Compound & Space group & Case & Theory & Remark & Result \\
\hline
orthorhombic hafnium oxide HfO$_{2}$ & #29 & nearest-neighbor F$_{O}$–F$_{O}$ pair, charge -1, spin 1/2, on the O site with 3 Hf at a mean 2.10 Å and the O site with 4 Hf at a mean 2.18 Å, about C1 symmetry, nucleus: Hf with 7 O at 2.03 to 2.27 Å, 5.87 Å from the atom with the most spin & r²SCAN on HSE06 geometries & this charge is never the stable one; the electron may be partly the host's own & site spin magnetisation (Voronoi-cell integration) 0.004 electrons \\
4H-SiC & - & nearest-neighbor B$_{C}$–Ga$_{Si}$ pair, 4H polytype, charge -1, spin 1/2, on the hexagonal site of Si and the quasi-cubic site of C, about Cs symmetry, nucleus: Si with 3 C at 1.89 to 1.90 Å and 1 B at 1.91 Å, 1.91 Å from the atom with the most spin & DFT-HSE06 & - & site spin magnetisation (Voronoi-cell integration) 0.012 electrons; PAW-sphere s spin population of the atom -0.002 electrons; l = 1 component of the spin population in the atom's PAW sphere -0.004 electrons; atomic d spin population ρ$_{d}$ (PAW sphere) 0.008 electrons \\